{"compound": "thorium dinitride", "space_group": "C2/m, #12", "method": "DFT (r2SCAN)", "theoretical density [g/cc]": 9.13, "cohesive energy per atom [eV/atom]": 6.58}
{"compound": "CuRh2Se2S2", "space_group": "F-43m, #216", "method": "DFT (r2SCAN)", "theoretical density [g/cc]": 6.41, "E_hull (compound itself excluded from the hull) [meV atom⁻¹]": 14, "cohesive energy per atom [eV/atom]": 4.19, "DOS at the Fermi level [per eV per atom]": 0.78}
{"compound": "Sr2Pd2In", "space_group": "C2/c, #15", "method": "r2SCAN+rVV10", "theoretical density [g/cc]": 6.62, "E_hull (compound itself excluded from the hull) [meV atom⁻¹]": -38, "cohesive energy per atom [eV/atom]": 3.78, "DOS at the Fermi level [per eV per atom]": 0.30}
{"compound": "millerite (NiS)", "space_group": "R3m", "method": "DFT (r2SCAN)", "theoretical density [g/cc]": 5.40, "E_hull (compound itself excluded from the hull) [meV atom⁻¹]": 36, "cohesive energy per atom [eV/atom]": 4.24, "DOS at the Fermi level [per eV per atom]": 0.33, "observed": "density 5.5 g/cm³ (millerite, given as specific gravity), cohesive energy 4.12 eV per atom (millerite)"}
{"compound": "Hf13Ta3N16", "space_group": "Pm-3m, #221", "method": "DFT (r2SCAN)", "theoretical density [g/cc]": 14.05, "cohesive energy per atom [eV/atom]": 7.44, "DOS at the Fermi level [per eV per atom]": 0.291}
{"compound": "TbNiP", "space_group": "P63/mmc, #194", "method": "DFT (r2SCAN)", "theoretical density [g/cc]": 8.16, "E_hull (compound itself excluded from the hull) [meV atom⁻¹]": -49, "DOS at the Fermi level [per eV per atom]": 0.48}
{"compound": "Pt6TlGa5", "space_group": "P-62m, #189", "method": "DFT (r2SCAN)", "theoretical density [g/cc]": 13.59, "E_hull (compound itself excluded from the hull) [meV atom⁻¹]": 22, "cohesive energy per atom [eV/atom]": 4.80, "DOS at the Fermi level [per eV per atom]": 0.23}
{"compound": "SrRh2Ge2", "space_group": "I4/mmm, #139", "method": "DFT (r2SCAN)", "theoretical density [g/cc]": 7.64, "E_hull (compound itself excluded from the hull) [meV atom⁻¹]": -110, "cohesive energy per atom [eV/atom]": 4.94, "DOS at the Fermi level [per eV per atom]": 0.27}
{"compound": "Ca4Zr3W4C8", "space_group": "C2/m", "method": "DFT (r2SCAN)", "theoretical density [g/cc]": 7.03, "cohesive energy per atom [eV/atom]": 6.44, "DOS at the Fermi level [per eV per atom]": 0.395}
{"compound": "ZnO", "space_group": "Pm-3n", "method": "DFT (r2SCAN)", "theoretical density [g/cc]": 4.67, "E_hull (compound itself excluded from the hull) [meV atom⁻¹]": 102, "cohesive energy per atom [eV/atom]": 3.69, "observed": "ZnO (P63mc): cohesive energy 174 kcal/mol, or 3.77 eV per atom (four-coordinate structure); ZnO (phase not stated): density 5.68 g/cm³ (single crystal, hexagonal, class 6mm)"}
{"compound": "NaNi2AlO6", "space_group": "Pnma, #62", "method": "r2SCAN+U+rVV10", "theoretical density [g/cc]": 4.82, "E_hull (compound itself excluded from the hull) [meV atom⁻¹]": 54}
{"compound": "BaZr4Tc3Bi", "space_group": "P4/nmm", "method": "DFT (r2SCAN)", "theoretical density [g/cc]": 7.86, "E_hull (compound itself excluded from the hull) [meV atom⁻¹]": 6, "cohesive energy per atom [eV/atom]": 5.63, "DOS at the Fermi level [per eV per atom]": 0.64}